Computed values

LiSc₂Tc (Fm3̄m) / r2SCAN / D_calc 4.56 g cm⁻³ / energy relative to the most stable decomposition products 69 meV per atom / E_coh 4.05 eV atom⁻¹ / D(E_F) 0.51 per eV per atom
Cu₂₆Pb (Fm3̄m) / r2SCAN / D_calc 9.55 g cm⁻³ / energy relative to the most stable decomposition products 57 meV per atom / E_coh 3.80 eV atom⁻¹ / D(E_F) 0.21 per eV per atom
Na7Lu8AgS16 (R-3m) / HSE06 / D_calc 5.21 g cm⁻³ / energy relative to the most stable decomposition products 5 meV per atom
Li2RhIn (F-43m) / r²SCAN+rVV10 / D_calc 6.33 g cm⁻³ / energy relative to the most stable decomposition products -21 meV per atom / E_coh 3.31 eV atom⁻¹ / D(E_F) 0.33 per eV per atom
zinc blende gallium arsenide (F4̄3m) / r2SCAN / D_calc 5.28 g cm⁻³ / energy relative to the most stable decomposition products -454 meV per atom / E_coh 3.31 eV atom⁻¹; vs experimental value: density 5.32 g/cm³ (semi-insulating), cohesive energy 3.18 eV per atom
Na7Lu8AuS16 (C2/m), no spin / HSE06 / D_calc 5.37 g cm⁻³
LaMg₂Ga₂ (P4/mmm) / r2SCAN / D_calc 4.71 g cm⁻³ / energy relative to the most stable decomposition products 38 meV per atom / E_coh 3.09 eV atom⁻¹ / D(E_F) 0.49 per eV per atom
Ca₁₅MnS₁₆ (Im3̄m) / r2SCAN / D_calc 2.67 g cm⁻³ / energy relative to the most stable decomposition products 16 meV per atom / E_coh 4.92 eV atom⁻¹